| compound | space group | case | functional | remark | result |
|---|---|---|---|---|---|
| HfFeGe | P4/nmm | - | HSE06 hybrid DFT | - | density of states within about 0.2 eV of the Fermi level 0.359 states/eV per atom |
| NbPt9Ga2 | P4/mmm | silicon-on-gallium substitution (Si_Ga), 1 of 4 replaced | PET-OMAD-S (machine-learned potential) | - | substitution energy 0.30 eV |
| TaRh2 | C2/m | - | optPBE-vdW | - | volume 15.5 Å³ per atom |
| Ta2NbMo5 | I4/mmm | - | r2SCAN meta-GGA | - | energy of formation -0.16 eV per atom |
| SrTe2 | I4/mcm | (100) face, film 3.5 angstroms in thickness | HSE06 hybrid DFT | - | electron affinity 3.45 eV |
| Cu2Si | P-62m | neutral silicon vacancy (V_Si) (site 1 of 2), 27 atoms/cell | r2SCAN meta-GGA | - | mean outward shift of the defect site's first shell of neighbours -0.002 Å; largest shift of a host atom 0.092 Å |
| Pt2Sn3 | R-3c | (11-20) face, film 10.2 angstroms in thickness | r2SCAN meta-GGA | - | work function 4.26 eV |
| Sc4SnC2Se | P-6m2 | neutral scandium vacancy (V_Sc) (site 1 of 2), 32-atom cell, chemical potentials of the pure elements | PET-MAD-S 1.6 (machine-learned potential) | - | defect formation energy 5.83 eV |
| Ti2VCN2 | I4/mmm | neutral N-on-C antisite, 30-atom cell, from the pure elements | GGA-PBEsol | - | defect formation energy -1.50 eV |
| Ge8Si5C3 | Cm | neutral silicon vacancy (V_Si) (site 5 of 5), 48-atom cell, chemical potentials of the pure elements | GAM | doubtful: it includes the strain energy of another functional's geometry | defect formation energy 1.42 eV |
| ordered SiSe0.75S0.25 | C2 | - | DFT-LDA | doubtful: it relaxed to a cell whose proportions differ from the given one's by over 8% | energy of formation -0.25 eV per atom |
| Mg6Bi2N | Fm-3m | neutral Mg-on-Bi antisite, 36-atom cell | v2-sregTM | - | density of states within about 0.4 eV of the Fermi level 0.209 states/eV per atom |
| Pd5AgSn3 | P63/mcm | (10-10) face, film 13.7 angstroms in thickness | r2SCAN meta-GGA | - | surface energy 0.99 J/m² |
| Ga2BiSbO8 | Cmmm | neutral gallium-on-bismuth antisite defect (Ga_Bi), 48 atoms/cell | TASK | - | net spin moment of the cell 0.003 μB; largest spin moment on one atom 0.001 μB |
| PoSe3 | Im-3m | (001) surface, 11.7 Å film | HSE06 hybrid DFT | - | theoretical band gap 0.00 eV |
| Na6OTe2 | P-3m1 | - | r²SCAN+D3(BJ) | - | theoretical widest gap near the Fermi level 2.013 eV; theoretical gap between filled and empty levels 2.013 eV |